Simulation summary

GGA-PBEsol predicts that ordered Mg0.5Zn0.5O (P3m1, trigonal) (-2% biaxial strain in the (0001) plane) has a strain normal to the (0001) plane of 2.132 %.

GGA-PBE gives InGaPSb (P3m1) (-1% biaxial strain in the (0001) plane) a strain normal to the (0001) plane of 0.472 %.

GGA-PBEsol predicts that C3Hf2NZr2 (R-3m, rhombohedral) (+2.4% biaxial strain in the (0001) plane) has a strain normal to the (0001) plane of -1.295 %.

r2SCAN+D3(BJ) predicts that Hf2TiSe4Te2 (P3m1) (+1.6% biaxial strain in the (0001) plane) has a strain normal to the (0001) plane of -0.773 %.